Computed values

Task: estimate the EAM (force field) result for Pd3Au2Mg (Cmmm) (remark: doubtful: it relaxed to a cell whose proportions differ from the given one's by over 8%).
Answer: shear modulus (Hill average) 32.87 GPa, Young's modulus (Hill average) 91.34 GPa, highest zone-centre vibration of the computed cell 344.6 cm⁻¹, Poisson's ratio (Hill average) 0.389, longitudinal speed of sound in a polycrystal 3.820 km/s and transverse speed of sound in a polycrystal 1.627 km/s

Q: What does PET-MAD-S 1.6 (machine-learned potential) give for Ta8BP3 (P422)?
A: The shear modulus (Hill average) is 131.0 GPa, the Young's modulus (Hill average) is 327.7 GPa, the highest zone-centre vibration of the computed cell is 502.2 cm⁻¹, the energy of mixing from Ta2B and Ta2P in the I4/mcm structure is -32.92 meV/atom, the Poisson's ratio (Hill average) is 0.251 and the longitudinal speed of sound in a polycrystal is 5.212 km/s.

Q: What does DFT-HSE06 give for InAl2P2As (Imm2)?
A: The shear modulus (Hill average) is 42.40 GPa, the Young's modulus (Hill average) is 107.8 GPa, the Poisson's ratio (Hill average) is 0.271, the longitudinal speed of sound in a polycrystal is 6.048 km/s, the transverse speed of sound in a polycrystal is 3.388 km/s and the elastic Debye temperature is 395.3 K.

Task: estimate the DFT-r2SCAN result for Co4Ga3Ge (P4/mmm) (remark: doubtful).
Answer: shear modulus (Hill average) 69.04 GPa, Young's modulus (Hill average) 183.8 GPa, elastic constant C11 252.6 GPa, elastic constant C12 148.4 GPa, elastic constant C13 144.3 GPa and elastic constant C33 254.2 GPa

Task: estimate the SevenNet-l3i5 (machine-learned potential) result for K3NaAg2SbBi (Pm).
Answer: shear modulus (Hill average) 6.70 GPa, Young's modulus (Hill average) 17.38 GPa, highest zone-centre vibration of the computed cell 184.0 cm⁻¹, energy of mixing from Na4Ag2SbBi and K4Ag2SbBi in the Amm2 structure 9.214 meV/atom, Poisson's ratio (Hill average) 0.297 and longitudinal speed of sound in a polycrystal 2.365 km/s

Q: What does MACE-MPA-0 (machine-learned potential) give for Nb4Co4SiGe3 (P-43m)?
A: The shear modulus (Hill average) is 80.22 GPa, the Young's modulus (Hill average) is 211.7 GPa, the highest zone-centre vibration of the computed cell is 286.4 cm⁻¹, the energy of mixing from NbCoGe and NbCoSi in the F-43m structure is 3.040 meV/atom, the Poisson's ratio (Hill average) is 0.320 and the longitudinal speed of sound in a polycrystal is 6.328 km/s.

Task: estimate the MACE-MPA-0 (machine-learned potential) result for Hf5CuZn4 (P4/mmm).
Answer: shear modulus (Hill average) 48.02 GPa, Young's modulus (Hill average) 125.8 GPa, elastic constant C11 136.5 GPa, elastic constant C12 95.30 GPa, elastic constant C13 96.84 GPa and elastic constant C33 142.7 GPa

Task: estimate the MACE-MPA-0 (machine-learned potential) result for ordered GaP0.5As0.5 (Pmc2_1).
Answer: shear modulus (Hill average) 39.52 GPa, Young's modulus (Hill average) 101.3 GPa, Poisson's ratio (Hill average) 0.282, Vickers hardness (empirical estimate) 5.967 GPa, longitudinal speed of sound in a polycrystal 5.343 km/s and transverse speed of sound in a polycrystal 2.943 km/s

Task: estimate the MACE-MPA-0 (machine-learned potential) result for Pd6InSb (P-6m2).
Answer: shear modulus (Hill average) 35.26 GPa, Young's modulus (Hill average) 97.38 GPa, elastic constant C11 189.2 GPa, elastic constant C12 111.4 GPa, elastic constant C13 101.9 GPa and elastic constant C33 216.2 GPa

Q: What does SevenNet-0 (machine-learned potential) give for Ti2VPd8 (C2/m) (remark: doubtful: it relaxed to a cell whose proportions differ from the given one's by over 8%)?
A: The shear modulus (Hill average) is 28.75 GPa, the Young's modulus (Hill average) is 81.40 GPa, the Poisson's ratio (Hill average) is 0.415, the longitudinal speed of sound in a polycrystal is 4.483 km/s, the transverse speed of sound in a polycrystal is 1.705 km/s and the elastic Debye temperature is 232.3 K.

Task: estimate the rVV10 result for Nb2W2O11 (R-3m).
Answer: shear modulus (Hill average) 24.51 GPa, Young's modulus (Hill average) 63.70 GPa, elastic constant C11 144.7 GPa, elastic constant C12 73.67 GPa and elastic constant C13 31.53 GPa

Task: estimate the EAM (force field) result for MgNiPd3Ag4 (Imm2).
Answer: shear modulus (Hill average) 34.54 GPa, Young's modulus (Hill average) 93.96 GPa, highest zone-centre vibration of the computed cell 310.1 cm⁻¹, energy of mixing from MgPd4Ag4 and MgNi4Ag4 in the I4/mmm structure 1.340 meV/atom, Poisson's ratio (Hill average) 0.360 and longitudinal speed of sound in a polycrystal 4.075 km/s

Task: estimate the PET-MAD-S 1.6 (machine-learned potential) result for AgCuIn2Bi2 (F222).
Answer: shear modulus (Hill average) 8.30 GPa, Young's modulus (Hill average) 23.78 GPa, Poisson's ratio (Hill average) 0.433, longitudinal speed of sound in a polycrystal 2.706 km/s, transverse speed of sound in a polycrystal 0.930 km/s and elastic Debye temperature 109.7 K

Task: estimate the SOGGA11 result for Sr6ZrO8 (Fm-3m).
Answer: shear modulus (Hill average) 47.16 GPa, Young's modulus (Hill average) 116.0 GPa, elastic constant C11 127.2 GPa, elastic constant C12 43.83 GPa, elastic constant C44 51.22 GPa and Poisson's ratio (Hill average) 0.230

Q: What does DFT-PBEsol give for MgAl2Se4 (I-42m)?
A: The shear modulus (Hill average) is 17.96 GPa, the Young's modulus (Hill average) is 46.66 GPa, the elastic constant C11 is 59.44 GPa, the elastic constant C12 is 46.15 GPa, the elastic constant C13 is 24.85 GPa and the elastic constant C33 is 48.02 GPa.

Q: What does PET-OMat-S (machine-learned potential) give for Ag2Al6AsP3Te4 (Fmm2)?
A: The shear modulus (Hill average) is 23.26 GPa, the Young's modulus (Hill average) is 61.34 GPa, the highest zone-centre vibration of the computed cell is 399.8 cm⁻¹, the energy of mixing from AgAl3As2Te2 and AgAl3P2Te2 in the P-4m2 structure is 0.773 meV/atom, the Poisson's ratio (Hill average) is 0.319 and the longitudinal speed of sound in a polycrystal is 4.557 km/s.